DFT results

1. Nb4 Ti1 (C2/m, No. 12): TASK average DOS within approximately ±0.2 eV of the Fermi level 1.235 states/eV per atom
2. Co2 Fe4 Ni1 Pd1 (P4mm, No. 99), pressurized to 4 GPa: DFT-PBEsol average DOS within approximately ±0.2 eV of the Fermi level 0.941 states/eV per atom, spin polarization ratio near the Fermi energy -67.61 %, largest atomic spin magnetic moment 2.795 μ_B
3. Ag1 Co1 La2 (R-3m, No. 166): MVS average DOS within approximately ±0.2 eV of the Fermi level 0.484 states/eV per atom
4. Fe3 Ni1 Si4 (R3, No. 146), pressurized to 5 GPa: GAM average DOS within approximately ±0.2 eV of the Fermi level 0.533 states/eV per atom, spin polarization ratio near the Fermi energy -67.09 %, largest atomic spin magnetic moment 0.802 μ_B
5. S2 Se4 V2 W1 (P3m1, No. 156), applied [11-20]–[1-100] shear of +4.5%: N12 average DOS within approximately ±0.2 eV of the Fermi level 0.527 states/eV per atom, spin polarization ratio near the Fermi energy -3.62 %, largest atomic spin magnetic moment 0.562 μ_B
6. B2 NiTi (Pm-3m), at 4 GPa: WC average DOS within approximately ±0.2 eV of the Fermi level 1.327 states/eV per atom, mean carrier speed at the Fermi energy 3.547 10⁵ m/s
7. S6 Sn1 Ta1 Ti1 (R3, No. 146), +1.6% (0001) biaxial strain: DFT-r2SCAN average DOS within approximately ±0.2 eV of the Fermi level 0.204 states/eV per atom
8. C1 Ge1 La1 Si1 W2 (P4mm, No. 99), with the lattice vectors of LaCr₂SiGeC: r2SCAN+SOC average DOS within approximately ±0.2 eV of the Fermi level 0.448 states/eV per atom
9. Al3 Co1 Ti4 (Cm, No. 8), +1% (001) biaxial strain: DFT-HSE06 average DOS within approximately ±0.2 eV of the Fermi level 0.524 states/eV per atom, strain energy 1.822 meV atom⁻¹, average in-plane normal stress (+ tensile, − compressive) 1.942 GPa
10. Ni1 Rh1 Ta4 (I422, No. 97): DFT-r2SCAN average DOS within approximately ±0.2 eV of the Fermi level 0.796 states/eV per atom, Voigt–Reuss–Hill shear modulus 78.67 GPa, Young's modulus (Voigt–Reuss–Hill average) 212.3 GPa, elastic tensor component C11 344.0 GPa, elastic tensor component C12 216.1 GPa, elastic tensor component C13 145.6 GPa
11. MnNi5Ga4 (P4/mmm), at 10 GPa: SOGGA average DOS within approximately ±0.2 eV of the Fermi level 0.506 states/eV per atom, spin polarization ratio near the Fermi energy -8.07 %, largest atomic spin magnetic moment 3.271 μ_B
12. Pb2ZnHgTe4 (P2/m), at 3 GPa: DFT-PBEsol average DOS within approximately ±0.2 eV of the Fermi level 0.276 states/eV per atom
13. Zr2WAl2 (P4/mbm), on the lattice of Zr2WSi2: r2SCAN+SOC average DOS within approximately ±0.2 eV of the Fermi level 0.652 states/eV per atom
14. Si2 W1 Zr2 (P4/mbm, No. 127), +2.4% (001) biaxial strain: DFT (LDA) average DOS within approximately ±0.2 eV of the Fermi level 0.350 states/eV per atom
15. Ga2 Se1 Y2 (R-3m, No. 166), +3% (0001) biaxial strain: DFT (LDA) average DOS within approximately ±0.2 eV of the Fermi level 0.263 states/eV per atom, strain energy 21.00 meV atom⁻¹, average in-plane normal stress (+ tensile, − compressive) 5.096 GPa
16. CuO₂ (copper peroxide) (P4₂/mnm, No. 136): LDA (VWN) average DOS within approximately ±0.2 eV of the Fermi level 0.933 states/eV per atom